Task: estimate the DFT (r2SCAN) result for the (112) surface of TiPt5Al (space group P4/mmm).
Answer: vacuum work function 5.2 eV

Task: estimate the DFT (r2SCAN) result for a (1 1 1)-oriented surface of AlPt₅Ta (space group P4/mmm, tetragonal).
Answer: vacuum work function 5.0 eV

Task: estimate the DFT (PBEsol) result for a (2 1 0)-oriented surface of Os₂HfSc (space group Fm3̄m, cubic).
Answer: vacuum work function 4.1 eV

Task: estimate the DFT (r2SCAN) result for the (01-12) surface of Hf3Zr9O4 (space group R32).
Answer: vacuum work function 3.1 eV

Q: What does DFT (r2SCAN) give for the (105) surface of CaPt2In7 (space group I4/mmm)?
A: The vacuum work function is 3.9 eV.

Q: What does r²SCAN+rVV10 give for a (0 1 0)-oriented surface of NbRaO₃ (space group Cmcm, orthorhombic)?
A: The vacuum work function is 2.4 eV.

Task: estimate the DFT (r2SCAN) result for a (1 1 0)-oriented surface of Sn₄Y (space group I4/m, tetragonal).
Answer: vacuum work function 4.4 eV

Task: estimate the DFT (r2SCAN) result for the (21-31) surface of ThNi5 (space group P6/mmm).
Answer: vacuum work function 4.0 eV

Q: What does DFT (r2SCAN) give for a (1 1 3)-oriented surface of Bi₄Pb₃Pt₃ (space group P4/m, tetragonal)?
A: The vacuum work function is 4.0 eV.

Task: estimate the DFT (r2SCAN) result for a (1 0 0)-oriented surface of GaTaSi (space group Fdd2, orthorhombic).
Answer: vacuum work function 3.9 eV

Task: estimate the DFT (r2SCAN) result for a (0 0 1)-oriented surface of Ta₂Sc₇NaC₆Cl₆ (space group C2/m, monoclinic).
Answer: vacuum work function 1.7 eV

Task: estimate the DFT (r2SCAN) result for a (011̄1)-oriented surface of Nb₃NaN₄ (space group P3̄m1, trigonal).
Answer: vacuum work function 3.1 eV

Q: What does DFT (r2SCAN) give for a (3 0 1)-oriented surface of Rh₃CsO₆ (space group C2/m, monoclinic)?
A: The vacuum work function is 4.1 eV.

Task: estimate the r²SCAN+rVV10 result for a (21̄1̄3)-oriented surface of Bi₄Pb₃Pd₃ (space group R3̄, rhombohedral).
Answer: vacuum work function 4.2 eV

Q: What does DFT (r2SCAN) give for a (1 0 0)-oriented surface of AuAgRh₂Ti₃ (space group Cmmm, orthorhombic)?
A: The vacuum work function is 3.9 eV.

Task: estimate the r²SCAN+rVV10 result for the (001) surface of Ac2Th (space group I4/mmm).
Answer: vacuum work function 2.8 eV